Calculated properties

When InGaSe$_2$ in I4/mcm (lattice fixed to that of InGaTe$_2$) is calculated with HSE06 hybrid DFT, the calculated lowest direct bandgap is 0.847 eV.

When KBiTe$_2$ in R$\bar{3}$m is calculated with DFT (PBEsol), the V/N is 36.1 Å³ per atom.

When V$_7$Cr in P$\bar{4}$m2 is calculated with DFT (PBEsol), the longitudinal sound velocity v$_l$ (polycrystalline) is 6.054 km s⁻¹, the transverse sound velocity v$_t$ of the polycrystalline aggregate is 2.044 km s⁻¹ and the θ$_D$ from elastic constants is 294.8 K.

When Na2AcLuTe4 in P2/m is calculated with r2SCAN+SOC, the V/N is 34.0 Å³ per atom.

We ran HSE06 hybrid DFT on PbSnSSe in R3m (+1.6% uniaxial strain parallel to [1$\bar{1}$00]) and found that its calculated band gap is 0.47 eV.

When CaAlAsO in P63mc is calculated with r2SCAN+D3(BJ)-ATM, the harmonic average of the effective mass of holes over crystal directions is 0.350 mₑ.

When Mg$_2$VO$_3$ in C2/m is calculated with HSE06 hybrid DFT, the calculated band gap is 2.77 eV.

We ran AM05 on BaAgSn in P$\bar{6}$m2 (remark: doubtful: it includes the strain energy of another functional's geometry) and found that its ΔE$_f$ is -0.47 eV atom⁻¹.

When SnSiGe$_2$ in P$\bar{4}$m2 is calculated with r2SCAN meta-GGA, the calculated density is 4.894 g/cc, the average nearest-neighbor distance ⟨d$_{NN}$⟩ is 2.486 Å, the mean interatomic distance between silicon and its 4 nearest neighbouring atoms is 2.445 Å and the mean interatomic distance between tin and its 4 nearest neighbouring atoms is 2.609 Å.

When YAu$_5$ in P6/mmm is calculated with MACE-MPA-0 (machine-learned potential), the polycrystalline shear modulus in the Voigt-Reuss-Hill approximation is 25.73 GPa, the VRH Young's modulus is 71.42 GPa, the C$_{11}$ is 156.1 GPa, the C$_{12}$ is 88.45 GPa, the C$_{13}$ is 76.07 GPa and the C$_{33}$ is 162.6 GPa.

We ran DFT-LDA on TiLi2 in P6/mmm (on the lattice of TiAg2) and found that its near-Fermi-level density of states (DOS, window half-width ≈ 0.2 eV) is 0.943 states/eV per atom and its avg. Fermi velocity v$_F$ is 2.876 10⁵ m/s.

When Rb2KInIBr3 in Pm is calculated with mTASK (remark: doubtful), the harmonic average of the effective mass of holes over crystal directions is 2.829 mₑ.

We ran SevenNet-l3i5 (machine-learned potential) on HfNiC in P$\bar{6}$2m and found that its polycrystalline shear modulus in the Voigt-Reuss-Hill approximation is 60.14 GPa, its VRH Young's modulus is 167.9 GPa, its C$_{11}$ is 346.1 GPa, its C$_{12}$ is 287.5 GPa, its C$_{13}$ is 211.5 GPa and its C$_{33}$ is 325.8 GPa.

We ran DFT-LDA on Hf$_3$Nb$_5$Ru$_4$ in I4/mmm (under uniaxial strain of +2% in the [001] direction, other dimensions fixed) and found that its near-Fermi-level density of states (DOS, window half-width ≈ 0.4 eV) is 0.844 states/eV per atom.

We ran HSE06+D3(BJ) on LuH$_2$Cl in R$\bar{3}$m and found that its calculated band gap is 2.36 eV.

We ran DFT (PBEsol) on BaNaMg$_2$In$_2$ in P$\bar{3}$m1 and found that its ab-plane ρ × λ is 16.04 10⁻¹⁶ Ω m², its ρλ product along [001] is 28.33 10⁻¹⁶ Ω m², its Poisson's ratio (Hill) is 0.271, its longitudinal sound velocity v$_l$ (polycrystalline) is 3.431 km s⁻¹, its transverse sound velocity v$_t$ of the polycrystalline aggregate is 1.924 km s⁻¹ and its θ$_D$ from elastic constants is 206.2 K.

We ran PET-OMat-S (machine-learned potential) on KLi$_2$Sb in R3m and found that its wavenumber of the lowest-lying optical phonon at the Brillouin zone centre (negative if imaginary) is 54.50 1/cm.

We ran r2SCAN+D3(BJ) on Cs$_2$SnF$_3$Br in I4mm (remark: doubtful: it includes the strain energy of another functional's geometry) and found that its ΔE$_f$ is -2.52 eV atom⁻¹.

We ran PET-OMAD-S (machine-learned potential) on Cu$_3$BiS$_4$ in P$\bar{4}$3m and found that its K$_0$ is 75 GPa.

We ran r2SCAN meta-GGA on Na$_2$ZnSnTe$_4$ in I$\bar{4}$ (remark: without LO-TO splitting) and found that its highest optical phonon frequency at Γ is 186 1/cm.

We ran rVV10 on Ge4SF6 in R3 and found that its effective mass of electrons is 0.90 mₑ.

When In$_3$GaP$_3$As in Pm (-0.75% (001) biaxial strain) is calculated with r2SCAN meta-GGA (remark: without LO-TO splitting), the highest optical phonon frequency at Γ is 351 1/cm.

When LaCaAuAg in F$\bar{4}$3m is calculated with DFT-LDA, the V/N is 23.8 Å³ per atom.

When ScPdCu in Cmcm is calculated with DFT (PBEsol), the near-Fermi-level density of states (DOS, window half-width ≈ 0.2 eV) is 0.717 states/eV per atom, the polycrystalline shear modulus in the Voigt-Reuss-Hill approximation is 40.99 GPa, the VRH Young's modulus is 111.1 GPa, the direction-averaged Drude plasma frequency is 4.522 eV, the orientation-averaged ρλ product is 11.73 10⁻¹⁶ Ω m² and the Poisson's ratio (Hill) is 0.355.